HSE06 on r2SCAN geometries predicts that a Zn atom (bonded to 5 O; to 4 O without the defect; 2.47 Å from the defect) at interstitial H (charge -1; as a hydroxyl; nearest metals Ga at 2.5 Å, Zn at 2.5 Å, Ga at 2.5 Å, Ga at 2.5 Å and Ga at 2.7 Å) in amorphous In-Ga-Zn oxide (In:Ga:Zn = 1:4:1) (remark: such values missed their lab check; a learned potential made the glass; metals trap two of the electrons, and in HSE06 such forms are almost never as stable as charge +1; includes a lasting rearrangement of the glass) has a ⁶⁷Zn NMR quadrupolar coupling parameter C_Q of -15.5 MHz.
LAK on r2SCAN geometries gives a Zn atom (bonded to 4 O; 4.00 Å from the defect) at an O vacancy holding one H (charge +1; as H on metal; the missing O was bonded to 2 Ga and 2 Zn; nearest metals Ga at 1.8 Å, Ga at 2.1 Å, Zn at 2.4 Å, Zn at 2.4 Å and Zn at 3.5 Å) in amorphous Ga-Zn-O with Ga:Zn = 1:1 (remark: such values missed their lab check; a learned potential made the glass) a ⁶⁷Zn NMR quadrupolar coupling parameter C_Q of 20.9 MHz.
LAK on r2SCAN geometries gives a Zn atom (bonded to 4 O; 3.25 Å from the defect) at an O vacancy (charge +2; the missing O was bonded to 4 Zn; nearest metals Zn at 1.7 Å, Zn at 2.4 Å, Zn at 2.7 Å, Zn at 2.9 Å and In at 3.1 Å) in amorphous In-Zn-O with In:Zn = 1:5 (remark: such values missed their lab check; a learned potential made the glass; includes a lasting rearrangement of the glass) a ⁶⁷Zn NMR quadrupolar coupling parameter C_Q of -16.4 MHz.
HSE06 on r2SCAN geometries gives a Zn atom (bonded to 4 O; 3.60 Å from the defect) at an O vacancy holding two H (charge +2; as one H on metal and a hydroxyl; the missing O was bonded to 1 In, 1 Ga and 2 Zn; nearest metals Ga at 1.9 Å, Zn at 2.0 Å, In at 2.6 Å, Ga at 3.3 Å and Zn at 3.5 Å) in amorphous In-Ga-Zn oxide (In:Ga:Zn = 1:1:4) (remark: such values missed their lab check; a learned potential made the glass; the structure isn't a minimum in HSE06) a ⁶⁷Zn NMR quadrupolar coupling parameter C_Q of -30.0 MHz.
HSE06 on r2SCAN geometries predicts that a Zn atom (bonded to 5 O at 1.94 to 2.43 Å) in amorphous Ga-Zn-O with Ga:Zn = 5:1 (defect-free quenched configuration #5) (remark: such values missed their lab check; a learned potential made the glass) has a ⁶⁷Zn NMR quadrupolar coupling parameter C_Q of 21.1 MHz.
r2SCAN gives a Zn atom (bonded to 4 O at 1.91 to 2.00 Å) in amorphous oxide with a metal composition of In:Ga:Zn = 1:3:6 (defect-free quenched configuration #6) (remark: such values missed their lab check; a learned potential made the glass; the sign means little, as η is near 1) a ⁶⁷Zn NMR quadrupolar coupling parameter C_Q of -11.8 MHz and a quadrupolar asymmetry parameter η$_Q$ of 0.92.
r2SCAN predicts that a Zn atom (bonded to 4 O; 3.14 Å from the defect) at interstitial H (charge -1; as H on metal; nearest metals Zn at 2.0 Å, In at 2.0 Å, Zn at 2.0 Å, Zn at 2.3 Å and Zn at 3.1 Å) in amorphous In-Zn-O with In:Zn = 2:1 (remark: such values missed their lab check; a learned potential made the glass; it may ionize in a larger cell; usually not the lowest form at this charge; the sign means little, as η is near 1) has a ⁶⁷Zn NMR quadrupolar coupling parameter C_Q of 10.3 MHz and a quadrupolar asymmetry parameter η$_Q$ of 0.90.
HSE06 on r2SCAN geometries gives a Zn atom (bonded to 4 O; 3.44 Å from the defect) at interstitial H (charge -1; as H on metal; nearest metals Zn at 1.7 Å, Ga at 1.7 Å, Ga at 2.8 Å, Ga at 3.0 Å and Ga at 3.4 Å) in amorphous Ga-Zn-O with Ga:Zn = 2:1 (remark: such values missed their lab check; a learned potential made the glass; usually not the lowest form at this charge; the sign means little, as η is near 1) a ⁶⁷Zn NMR quadrupolar coupling parameter C_Q of -18.2 MHz.
LAK on r2SCAN geometries predicts that a Zn atom (neighbours O at 1.93, 1.97 and 2.03 Å; H at 1.64 Å; nearest metal Zn at 3.12 Å; 1.64 Å from the defect) at an O vacancy holding one H (charge +1; as H on metal; the missing O was bonded to 1 In, 1 Ga and 1 Zn; nearest metals Ga at 1.8 Å, Zn at 1.9 Å, In at 2.3 Å, Ga at 3.2 Å and Ga at 3.5 Å) in amorphous In-Ga-Zn oxide (In:Ga:Zn = 3:2:1) (remark: such values missed their lab check; a learned potential made the glass) has a ⁶⁷Zn NMR quadrupolar coupling parameter C_Q of 18.9 MHz and a quadrupolar asymmetry parameter η$_Q$ of 0.75.
LAK on r2SCAN geometries gives a Zn atom (bonded to 3 O; to 4 O without the defect; 3.83 Å from the defect) at an O vacancy (charge 0; the missing O was bonded to 1 Ga and 3 Zn; nearest metals Zn at 1.4 Å, Zn at 1.8 Å, Zn at 1.8 Å, Ga at 3.2 Å and Zn at 3.2 Å) in amorphous Ga-Zn-O with Ga:Zn = 1:2 (remark: such values missed their lab check; a learned potential made the glass; includes a lasting rearrangement of the glass; the sign means little, as η is near 1) a ⁶⁷Zn NMR quadrupolar coupling parameter C_Q of 48.9 MHz.
HSE06 on r2SCAN geometries gives a Zn atom (bonded to 5 O at 2.00 to 2.23 Å) in amorphous In-Zn-O with In:Zn = 1:2 (defect-free quenched configuration #4) (remark: such values missed their lab check; a learned potential made the glass) a ⁶⁷Zn NMR quadrupolar coupling parameter C_Q of 11.4 MHz.
LAK on r2SCAN geometries predicts that a Zn atom (bonded to 5 O; 3.00 Å from the defect) at an O vacancy holding one H (charge +1; as H on metal; the missing O was bonded to 1 In and 3 Zn; nearest metals In at 1.8 Å, Zn at 2.1 Å, Zn at 2.2 Å, Zn at 2.2 Å and In at 3.3 Å) in amorphous In-Zn oxide (In:Zn = 1:3) (remark: such values missed their lab check; a learned potential made the glass) has a ⁶⁷Zn NMR quadrupolar coupling parameter C_Q of -15.4 MHz.
HSE06 on r2SCAN geometries gives a Zn atom (bonded to 4 O; 3.18 Å from the defect) at an O vacancy with one H 2.1 Å away (charge -1; as H on metal; the missing O was bonded to 1 In, 1 Ga and 1 Zn; the metals nearest to the vacant site are Zn at 1.5 Å, Ga at 1.6 Å, In at 2.4 Å, Ga at 3.1 Å and Zn at 3.3 Å) in amorphous oxide with a metal composition of In:Ga:Zn = 1:3:2 (remark: such values missed their lab check; a learned potential made the glass; the structure isn't a minimum in HSE06; metals trap two of the electrons, and in HSE06 such forms are almost never as stable as charge +1) a ⁶⁷Zn NMR quadrupolar coupling parameter C_Q of 20.4 MHz.
HSE06 on r2SCAN geometries predicts that a Zn atom (bonded to 5 O at 1.92 to 2.20 Å) in amorphous oxide with a metal composition of In:Ga:Zn = 2:1:3 (defect-free quenched configuration #6) (remark: such values missed their lab check; a learned potential made the glass; the sign means little, as η is near 1) has a ⁶⁷Zn NMR quadrupolar coupling parameter C_Q of 27.4 MHz.
r2SCAN gives a Zn atom (bonded to 4 O; 2.76 Å from the defect) at interstitial H (charge -1; as a hydroxyl; nearest metals Zn at 2.3 Å, Zn at 2.4 Å, Zn at 2.5 Å, In at 2.5 Å and Zn at 2.8 Å) in amorphous oxide with a metal composition of In:Ga:Zn = 5:1:6 (remark: such values missed their lab check; a learned potential made the glass; it may ionize in a larger cell; metals trap two of the electrons, and in HSE06 such forms are almost never as stable as charge +1) a ⁶⁷Zn NMR quadrupolar coupling parameter C_Q of -14.7 MHz and a quadrupolar asymmetry parameter η$_Q$ of 0.47.
HSE06 on r2SCAN geometries predicts that a Zn atom (bonded to 4 O and 1 H; to 4 O without the defect; 1.70 Å from the defect) at an O vacancy holding two H (charge 0; as two H on metals; the missing O was bonded to 2 In, 1 Ga and 1 Zn; nearest metals In at 2.0 Å, In at 2.2 Å, Ga at 2.3 Å, Zn at 2.8 Å and Ga at 3.3 Å) in amorphous oxide with a metal composition of In:Ga:Zn = 3:1:2 (remark: such values missed their lab check; a learned potential made the glass; includes a lasting rearrangement of the glass) has a ⁶⁷Zn NMR quadrupolar coupling parameter C_Q of -13.6 MHz.
LAK on r2SCAN geometries gives a Zn atom (bonded to 3 O; 3.83 Å from the defect) at an O vacancy (charge +2; the missing O was bonded to 1 In and 2 Zn; nearest metals Zn at 2.0 Å, Zn at 2.1 Å, In at 2.2 Å, Zn at 3.4 Å and Zn at 3.6 Å) in amorphous In-Zn-O with In:Zn = 1:1 (remark: such values missed their lab check; a learned potential made the glass) a ⁶⁷Zn NMR quadrupolar coupling parameter C_Q of 55.3 MHz.
r2SCAN gives a Zn atom (bonded to 4 O; 3.10 Å from the defect) at an O vacancy holding two H (charge +2; as one H on metal and a hydroxyl; the missing O was bonded to 1 Ga and 3 Zn; nearest metals Ga at 1.8 Å, Zn at 1.9 Å, Zn at 2.5 Å, Ga at 3.2 Å and Zn at 3.2 Å) in amorphous Ga-Zn-O with Ga:Zn = 1:5 (remark: such values missed their lab check; a learned potential made the glass) a ⁶⁷Zn NMR quadrupolar coupling parameter C_Q of 34.8 MHz and a quadrupolar asymmetry parameter η$_Q$ of 0.33.
r2SCAN predicts that a Zn atom (bonded to 4 O; to 5 O without the defect; 3.99 Å from the defect) at an O vacancy holding two H (charge 0; as two H on metals; the missing O was bonded to 2 In and 1 Zn; nearest metals Zn at 2.0 Å, In at 2.1 Å, Zn at 2.9 Å, In at 3.1 Å and Zn at 3.4 Å) in amorphous oxide with a metal composition of In:Ga:Zn = 2:1:2 (remark: such values missed their lab check; a learned potential made the glass; includes a lasting rearrangement of the glass) has a ⁶⁷Zn NMR quadrupolar coupling parameter C_Q of -25.2 MHz and a quadrupolar asymmetry parameter η$_Q$ of 0.39.
r2SCAN predicts that a Zn atom (bonded to 5 O; to 4 O without the defect; 2.50 Å from the defect) at interstitial H (charge +1; as a hydroxyl; nearest metals Zn at 2.5 Å, In at 2.6 Å, In at 2.6 Å, In at 3.0 Å and Zn at 3.2 Å) in amorphous In-Zn-O with In:Zn = 5:1 (remark: such values missed their lab check; a learned potential made the glass) has a ⁶⁷Zn NMR quadrupolar coupling parameter C_Q of 15.6 MHz and a quadrupolar asymmetry parameter η$_Q$ of 0.45.
HSE06 on r2SCAN geometries gives a Zn atom (bonded to 4 O; 3.24 Å from the defect) at an O vacancy with one H 3.2 Å away (charge -1; as H on metal; the missing O was bonded to 3 In and 1 Ga; the metals nearest to the vacant site are Zn at 1.4 Å, In at 1.8 Å, In at 2.3 Å, Ga at 3.0 Å and Ga at 3.5 Å) in underdense amorphous InGaZnO$_4$ of density 5.53 g/cm³ (remark: such values missed their lab check; a learned potential made the glass; metals trap two of the electrons, and in HSE06 such forms are almost never as stable as charge +1; includes a lasting rearrangement of the glass) a ⁶⁷Zn NMR quadrupolar coupling parameter C_Q of -23.0 MHz.
HSE06 on r2SCAN geometries predicts that a Zn atom (bonded to 4 O at 1.85 to 2.13 Å) in amorphous oxide with a metal composition of In:Ga:Zn = 2:3:1 (defect-free quenched configuration #8) (remark: such values missed their lab check; a learned potential made the glass) has a ⁶⁷Zn NMR quadrupolar coupling parameter C_Q of -34.9 MHz.
LAK on r2SCAN geometries predicts that a Zn atom (bonded to 4 O; 2.51 Å from the defect) at interstitial H (charge -1; as a hydroxyl; nearest metals Zn at 2.4 Å, Zn at 2.5 Å, Zn at 2.5 Å, Ga at 2.5 Å and Zn at 2.9 Å) in amorphous oxide with a metal composition of In:Ga:Zn = 1:1:2 (remark: such values missed their lab check; a learned potential made the glass; it may ionize in a larger cell; metals trap two of the electrons, and in HSE06 such forms are almost never as stable as charge +1) has a ⁶⁷Zn NMR quadrupolar coupling parameter C_Q of 26.3 MHz.